Calculated properties

LiBr(100)/hexagonal GaN(11-20) junction
functional: r2SCAN+rVV10 with HSE06 band edges
band offset VBM(film) − VBM(substrate): -1.31 eV
band offset CBM(film) − CBM(substrate): 1.62 eV

TmN(100)/SrTiO₃(100) junction
functional: r2SCAN+rVV10 with HSE06 band edges
remark: 4f levels left out
band offset VBM(film) − VBM(substrate): 1.45 eV
band offset CBM(film) − CBM(substrate): -0.947 eV

BeP₂(110)/Y₂Si₂O₇(110) junction
functional: r2SCAN+rVV10 with HSE06 band edges
band offset VBM(film) − VBM(substrate): 2.58 eV
band offset CBM(film) − CBM(substrate): -2.49 eV

GaSb(110)/AlNbO₄(110) junction
functional: r2SCAN+rVV10 with HSE06 band edges
band offset VBM(film) − VBM(substrate): 4.04 eV
band offset CBM(film) − CBM(substrate): -0.460 eV

SrTe(100)/Ta₂O₅(110) junction
functional: r2SCAN+rVV10 with HSE06 band edges
band offset VBM(film) − VBM(substrate): 2.86 eV
band offset CBM(film) − CBM(substrate): 0.371 eV

CsCuO(110)/BaMg₂As₂(0001) junction
functional: r2SCAN+rVV10 with HSE06 band edges
band offset VBM(film) − VBM(substrate): -0.719 eV
band offset CBM(film) − CBM(substrate): -0.105 eV

Pm-3m RbMnF3(110) on F-43m AlAs(110)
functional: r2SCAN+rVV10 with HSE06 band edges
band offset VBM(film) − VBM(substrate): -2.72 eV
band offset CBM(film) − CBM(substrate): 0.784 eV

P-3m1 CaMg2Sb2(0001) on R-3c Al2O3(0001)
functional: r2SCAN+rVV10 with HSE06 band edges
band offset VBM(film) − VBM(substrate): 4.62 eV
band offset CBM(film) − CBM(substrate): -2.40 eV

MgAl₂Se₄(0001)/La₂Pd₂O₅(100) junction
functional: r2SCAN+rVV10 with HSE06 band edges
band offset VBM(film) − VBM(substrate): 0.140 eV
band offset CBM(film) − CBM(substrate): -0.763 eV

Be₂C(111)/GaAs(111)A junction, coincidence cell 2
functional: r2SCAN+rVV10 with HSE06 band edges
band offset VBM(film) − VBM(substrate): -0.0379 eV
band offset CBM(film) − CBM(substrate): 0.565 eV

SrBi₂O₄(100)/Cu₂SnS₃(010) junction
functional: r2SCAN+rVV10 with HSE06 band edges
band offset VBM(film) − VBM(substrate): -1.17 eV
band offset CBM(film) − CBM(substrate): 1.76 eV

CuAlS₂(101)/Pb₂ZrTiO₆(100) [perovskite (110)] junction
functional: r2SCAN+rVV10 with HSE06 band edges
band offset VBM(film) − VBM(substrate): 1.73 eV